Simulation summary

Q: What does r2SCAN+rVV10 give for a free-standing (101) film of 6 cation layers cut from tetragonal (P42/nmc) HfO2 (indexed on a 3.6 × 3.6 × 5.2 Å cell, bare, doped with 2 Gd for Hf and 1 O vacancy per 45 Å² cell, dopants in the outermost cation layer) (remark: not checked against measurements; the doped film is only metastable)?
A: The site-averaged gadolinium effective coordination number is 6.5, the average nearest-neighbor bond length of Gd is 2.353 angstrom, the average Bader charge of Gd is 2.14 e, the minimum distance between gadolinium atoms is 3.51 angstrom, the shortest Gd–V_O distance is 4.06 angstrom and the mean Δ(bond vector) far from dopants is 0.02 angstrom.

Q: What does r2SCAN+rVV10 give for an m-Hf0.5Zr0.5O2 (-111) slab in vacuum (P21/c, 6 cation layers) (Hf and Zr in alternate planes, bare, doped with 2 Gd for Hf and 1 O vacancy per 44 Å² cell, dopants in the outermost cation layer) (remark: not checked against measurements)?
A: The site-averaged gadolinium effective coordination number is 5.45, the average nearest-neighbor bond length of Gd is 2.272 angstrom, the average Bader charge of Gd is 2.11 e, the minimum distance between gadolinium atoms is 3.52 angstrom, the shortest Gd–V_O distance is 2.10 angstrom and the mean Δ(bond vector) far from dopants is 0.01 angstrom.